DFT results

compound; space group; case; method; remark; result; experimental value
InBAl2N4; P3m1; -; DFT (PBE); -; "density ρ 4.550 g/cm3; mean distance to the closest neighbouring atom 1.801 angstrom; length of lattice vector a 3.115 angstrom; c lattice constant 10.23 angstrom; mean B-site bond distance (CN = 4) 1.778 angstrom"; -
Na2ClI; Amm2, no. 38; -; DFT (PBE); -; computed minimum direct band gap 3.327 eV; -
KLiTa2O6; R3; -; DFT (PBEsol); -; "length of lattice vector a 5.542 angstrom; c lattice constant 13.89 angstrom; density ρ 6.795 g/cm3; mean distance to the closest neighbouring atom 2.018 angstrom"; -
Co3Ni4Cu; P3m1; -; MACE-MPA-0 (machine-learned potential); -; formation enthalpy 0.02 eV atom⁻¹; -
Mg4TiSnO8; F-43m, no. 216; -; GLLB-SC; -; computed minimum direct band gap 5.774 eV; -
Al2PAs; P-4m2, no. 115; -; HSE06@PBE; -; computed minimum direct band gap 2.147 eV; -
PbCuO2; P4/nmm, no. 129; +0.8% biaxial strain in the (001) plane; rev-vdW-DF2; -; V/N 16.1 Å³ per atom; -
LaMg2; P63/mmc, no. 194; -; r²SCAN+D3(BJ); doubtful: it includes the strain energy of another functional's geometry; formation enthalpy -0.13 eV atom⁻¹; -
platinum ditelluride; -; 2D form, +1% biaxial strain in its plane; optB88-vdW; -; wavenumber of the lowest-lying optical phonon at the Brillouin zone centre (negative if imaginary) 120.9 cm^-1; -
InGa3Se4; P3m1; -; r²SCAN+D3(BJ); -; computed minimum direct band gap 1.002 eV; -
yttrium orthoscandate; Pm-3m, no. 221; -; DFT (PBE); -; formation enthalpy -3.07 eV atom⁻¹; -
ZrTi2O6; C2, no. 5; -; DFT (PBEsol); -; "wavenumber of the lowest-lying optical phonon at the Brillouin zone centre (negative if imaginary) 49.54 cm^-1; direction-averaged optical dielectric constant 3.352; direction-averaged n(0) 1.831"; -
Ru5Pt; P-6m2; -; PET-OMat-S (machine-learned potential); -; B0 284 GPa; -
wurtzite gallium mononitride; -; +0.8% biaxial strain in the (10-10) plane; DFT (PBEsol); -; computed minimum direct band gap 1.532 eV; unstrained GaN (2H, P63mc): band gap = 3.39 eV (300 K)
Ga3AlAs3Sb; Cm, no. 8; -; DFT (r2SCAN); -; CBM effective mass 0.08 m_0; -
GeSi3O8; C2, no. 5; -; GW (G0W0@PBE); -; computed minimum direct band gap 8.167 eV; -